DFT results

Within r2SCAN, the NdNiAl$_4$ (100) surface [Cmcm] (outermost layer NdNiAl$_4$, subsurface NdNiAl$_4$) is found to have a vertical relaxation of surface nickel (negative towards the centre of the slab) of -0.10 angstrom and a vertical relaxation of surface neodymium (negative towards the centre of the slab) of 0.12 angstrom.